YTiN2 in C2/m by r2SCAN → DOS within ~0.4 eV of EF 0.334 states/eV per atom
Mo3 V1 in Fm-3m by PBEsol → DOS within ~0.4 eV of EF 0.559 states/eV per atom, VRH shear modulus G 111.7 GPa, modulus of elasticity (Hill average) 293.6 GPa, Γ-point frequency of the computational cell's topmost phonon branch 279.4 1/cm, mixing energy relative to Mo and V in the Im-3m structure -96.67 meV atom⁻¹, Poisson's ratio from the Hill-averaged bulk and shear moduli 0.314
ZrMo2N3 in P4/nmm by rev-vdW-DF2 → DOS within ~0.4 eV of EF 0.542 states/eV per atom
Pd3 Pt1 S8 in P-3m1 by LDA → DOS within ~0.4 eV of EF 0.305 states/eV per atom
Ir1 Pt10 Rh1 in I4/mmm, at 4.5 GPa by r2SCAN+SOC → DOS within ~0.4 eV of EF 1.326 states/eV per atom
Sc3Ti3Ru2Al4 in I4/mmm, +6.75% shear strain between [100] and [001] by HSE06 → DOS within ~0.4 eV of EF 0.522 states/eV per atom, energy relative to the unstrained structure 21.36 meV atom⁻¹, tangential stress 6.276 GPa
Mo5 Ta1 in P2/m by PBEsol → DOS within ~0.4 eV of EF 0.531 states/eV per atom, Γ-point frequency of the computational cell's topmost phonon branch 271.1 1/cm
TaNb2W3 in P4/mmm by r2SCAN → DOS within ~0.4 eV of EF 0.704 states/eV per atom